Calculated properties

| Crystal | Symmetry | Theory | DOS within ~0.2 eV of EF [states/eV per atom] | Fermi-surface average of vF [10⁵ m/s] |
|---|---|---|---|---|
| MoV | Pm-3m, cubic | LDA | 0.619 | 7.323 |
| HfAu | P4/nmm, tetragonal | r²SCAN | 0.458 | 5.312 |